First-principles data

In experiments on AlN (Fm-3m), a = 4.043 Å (rock salt (B1)). In experiments on AlN (wurtzite, P63mc), the density is 3.25 g/cm³ (300 K). With PBEsol, we obtain for rock-salt aluminum nitride a lattice constant a of 4.049 Å, a density of 4.101 g/cm³, a mean distance to the nearest neighbour of 2.025 Å and a mean distance from Al to its 6 nearest neighbours of 2.025 Å.